Calculated properties

Task: estimate the r2SCAN+rVV10 result for the band of the rock of CH3 bonded to Si (the highest in wavenumber of 3 such; 3 modes per cell) at the reacting site before the step O-SiMe3* + ZnEt2 → O-ZnEt* + SiMe3Et (earlier: SiMe3(NMe2) binds at O-H and loses NMe2 as HNMe2) on α-cristobalite SiO2(101) with 4.9 single silanols per nm² (1.6 nm² cell) (remark: not checked against measurements).
Answer: IIR per cell (E ⊥ surface) 33 km/mol